First-principles data

## Zr3Te in #82, (001)-oriented surface
r2SCAN results
surface energy: 1.28 J/m²

## Ca3SbCl3 in #221
HSE06 results
highest vibration at Γ, without the longitudinal shift, in HSE06: 256 cm⁻¹
scattering efficiency of the strongest Raman line above 50 cm⁻¹ in HSE06: 0.0 10⁻⁹ per cm and steradian
scattering efficiency of all the Raman lines above 50 cm⁻¹, longitudinal ones aside, in HSE06: 0.0 10⁻⁹ per cm and steradian

## TaNb2In in #65
r2SCAN results
net magnetic moment: 0.00 μB per atom

## corundum-type In2S3
HSEsol results
static dielectric constant: 17.9
measured: In2S3 (β, I41/amd): static permittivity = 13.5 (300 K, n-type)